Calculated properties

Task: estimate the r²SCAN+rVV10 with HSE06 band edges result for S vacancy in HgIn4P4S (R3m) (in the growth that favours it most).
Answer: defect formation energy ΔH_D,q (q = +2, E_F = E_V) 0.28 eV, defect formation energy ΔH_D,q (q = +1, E_F = E_V) 1.03 eV, defect formation energy ΔH_D,q (q = 0, E_F = E_V) 1.03 eV, defect formation energy ΔH_D,q (q = -1, E_F = E_V) 2.63 eV and defect formation energy ΔH_D,q (q = -2, E_F = E_V) 3.77 eV

Q: What does DFT-r2SCAN give for the thortveitite-type magnesium diarsenate(010) surface (C2/m, monoclinic) (top layer Mg, then 2 O)?
A: The filled surface-state position with respect to the VB maximum is 0.39 eV and the tensile surface stress τ averaged over in-plane directions is 0.6 N/m.

Task: estimate the DFT-r2SCAN result for the (001) surface of Sc4SiS2 (Cmcm) (ending in ScSi over Sc).
Answer: WF 3.16 eV

Q: What does r²SCAN with HSE06 band edges give for Ho on the Ga site (Ho_Ga) in ordered Ga₀.₅Al₀.₅P (R3m, rhombohedral) (at the chemical potential limit most favorable to the defect)?
A: The defect formation energy with E_F halfway between the VBM and CBM is 2.39 eV.

Task: estimate the DFT-r2SCAN result for a defect pair of Si on the B site and a H interstitial defect (Si_B–Hᵢ) in cubic boron monoarsenide.
Answer: E_b (positive = bound) for (Si_B-Hᵢ) (q = 0) from Si_B (q = +1) + Hᵢ (q = -1) 1.15 eV

Q: What does DFT-r2SCAN give for the La₂NiAl₄Ge₂(001) surface (I4/mmm, tetragonal) (top layer La, then Ge)?
A: The γ_surf is 0.76 J/m^2.

Q: What does DFT-r2SCAN give for the (110) surface of spinel ZnCr2S4 (Fd-3m) (ending in half a plane of S over half a plane of Cr, half a plane of S and ZnCrS2)?
A: The computed electronic band gap of the surface is 0.41 eV.

Task: estimate the DFT-r2SCAN result for the Ca₃Zn₂Al₄(201̄) surface (C2/m, monoclinic) (top layer Zn, then Ca).
Answer: WF 3.50 eV

Q: What does DFT-HSE06 give for Ti vacancy in Li2Ti6O13 (C2/m) (site 4i at 0.23 0 0.77) (remark: further charges may be stable)?
A: The trap level E_t − E_v (4+/3+) is 0.87 eV, the trap depth E_c − E_t (4+/3+) is 3.76 eV, the trap level E_t − E_v (3+/2+) is 1.27 eV, the trap depth E_c − E_t (3+/2+) is 3.36 eV, the trap level E_t − E_v (2+/-) is 1.49 eV and the trap depth E_c − E_t (2+/-) is 3.14 eV.

Q: What does DFT-r2SCAN give for the MgTi₃Zn₄(001) surface (Pmmm, orthorhombic) (top layer MgZn, then TiZn)?
A: The WF is 3.93 eV.

Q: What does DFT-r2SCAN give for the PtSnSe(021) surface (Pca2₁, orthorhombic) (top layer a half-occupied layer of Se, then Sn, Pt, Se and Sn, from the bulk band edges)?
A: The electron affinity is 4.59 eV.

Task: estimate the PBE0 result for a defect pair of Be on the Al site and Ti on the Al site (Be_Al–Ti_Al) in AlN (aluminium nitride).
Answer: trap level E_t − E_v (+/0) 0.80 eV, acceptor ionization energy (0/-) 4.44 eV and trap level E_t − E_v (-/2-) 5.94 eV